DFT results

PBEsol gives a Ta atom occupying a Sc lattice site in B2 ScAl (1 in 16) a D(E) averaged from about 0.4 eV below to about 0.4 eV above EF of 0.561 states/eV per atom. PBEsol predicts that TiCu (P-6m2, No. 187) has a D(E) averaged from about 0.2 eV below to about 0.2 eV above EF of 1.081 states/eV per atom and an average vF of 2.910 10⁵ m/s.